First-principles data

Calculations on ruthenium lithium silicide (Ru3LiSi2) (P4/mmm) with DFT (r2SCAN) yield a density of states within about 0.2 eV of the Fermi energy of 0.664 states/eV per atom, an isotropically averaged Drude plasma energy of 6.747 eV, a basal-plane Drude plasma energy ħω_p of 7.651 eV, a c-axis Drude plasma frequency of 4.413 eV, a ⟨ρλ⟩ (orientational average) of 7.137 10⁻¹⁶ Ω m² and an ab-plane ρ × λ of 5.868 10⁻¹⁶ Ω m². Calculations on AlPS4 (I-4) with rev-vdW-DF2 yield a hole effective mass (harmonic mean over directions) of 0.885 m₀, a G_VRH of 18.32 GPa, an E_VRH of 45.31 GPa, a second-order elastic constant C11 of 51.18 GPa and a second-order elastic constant C12 of 3.79 GPa. With PET-OMat-S (machine-learned potential), we obtain for InGa3N2As2 (P3m1) (remark: without LO-TO splitting) a highest Γ-point phonon frequency of 560 cm^-1. With DFT (r2SCAN), we obtain for LaSO3Cl (P21/m) (remark: doubtful: two programs disagree under PBEsol) a calculated E_gap of 4.63 eV.